DFT results

| formula | theory | R(Sn-O_LG) in the reactant, LG = leaving group [angstrom] | total Wiberg-Mayer bond order to the leaving ligand | relaxed bond force constant k_relaxed for the bond that dissociates [N/m] | Q_Bader(L), L = leaving ligand, reactant geometry [e] | non-ZPE-corrected dissociation energy to fragments in their unrelaxed geometries [kJ mol⁻¹] |
|---|---|---|---|---|---|---|
| gas-phase reaction SnMe3(OEt) → SnMe3 + OEt | PBE0-D3(BJ) | 1.985 | 0.69 | 294 | -0.68 | 354 |
| gas-phase reaction SnCl3(OMe) → SnCl3 + OMe | PBE0-D3(BJ) | 1.932 | 0.74 | 353 | -0.57 | 300 |